Computed values

Within r²SCAN, the 237Np Mössbauer spectrum of Rb₄NaNp₃O₁₂ (I4/mmm) is found to have a mean isomer shift against NpAl2 of -65 mm/s.